Task: estimate the optB88-vdW//rev-vdW-DF2 result for HCOOH* decomposition to COOH* + H* over Ru(0001) in the presence of coadsorbed ethylcyclopentadienyl (EtCp) at 1.3 nm⁻² (A = 1.59 nm²) (remark: the same calculation in rev-vdW-DF2 missed its lab check on clean surfaces' barriers; any barrier to entering the layer is left out).
Answer: transition-state energy referenced to the vapor-phase reactant -0.53 eV

Task: estimate the optB88-vdW//rev-vdW-DF2 result for the elementary step SiI3N(C(CH3)(NCH3))(CH3)* → SiI2N(C(CH3)(NCH3))(CH3)* + I* on CsCl-structured RuSi(110) with mixed Ru/Si termination (remark: the same calculation in rev-vdW-DF2 missed its lab check).
Answer: transition-state energy referenced to the vapor-phase reactant -1.12 eV

Q: What does r²SCAN+rVV10//rev-vdW-DF2 give for the reaction Rh(C2H4)2(Cp)* → Rh(cyclo[CCHCHCHCH])(C2H4)2* + H* on Rh(211) precovered with 15.7 H per nm² (A = 1.78 nm²) (remark: the same calculation in rev-vdW-DF2 missed its lab check on clean surfaces' barriers; any barrier to entering the layer is left out; the slab's lower magnetic state isn't used)?
A: The transition-state energy referenced to the vapor-phase reactant is -0.68 eV.

Task: estimate the RPBE//rev-vdW-DF2 result for the reaction Ir(EtCp)(cod)* → Ir(cod)* + (EtCp)* on Ir(111) (cod: 1,5-cyclooctadiene) (remark: the saddle is mainly another motion than the bond's breaking).
Answer: transition-state energy referenced to the vapor-phase reactant 1.62 eV

Task: estimate the optB88-vdW//rev-vdW-DF2 result for the elementary step NH3* → NH2* + H* on Cl-covered Mo(110) with 5.3 preadsorbed Cl atoms per nm² (A = 1.12 nm²) (remark: the same calculation in rev-vdW-DF2 missed its lab check on clean surfaces' barriers; the layer rearranges into a higher form than its reference, and a lower one may exist; any barrier to entering the layer is left out).
Answer: transition-state energy referenced to the vapor-phase reactant 0.08 eV

Q: What does RPBE//rev-vdW-DF2 give for TiBr4* → TiBr3* + Br* on Si-terminated C54-TiSi2(111) with 17.6 Ti/nm² preadsorbed (A = 1.36 nm²)?
A: The transition-state energy referenced to the vapor-phase reactant is -4.16 eV.

Task: estimate the RPBE//rev-vdW-DF2 result for the reaction CoH(PF3)4* → Co(PF3)4* + H* on Al/Co-terminated CoAl(110).
Answer: transition-state energy referenced to the vapor-phase reactant 1.09 eV

Task: estimate the RPBE//rev-vdW-DF2 result for SiH3Cl* → SiH2Cl* + H* on Si-terminated tetragonal MoSi2(112) with 16.9 preadsorbed Si atoms/nm² (A = 1.24 nm²) (remark: the layer has a lower arrangement that the search missed; the surface itself rearranges; counts from the reactant's rearranged layer).
Answer: transition-state energy referenced to the vapor-phase reactant 0.67 eV and ΔETS relative to the clean surface (gas-phase reference for both) 0.19 eV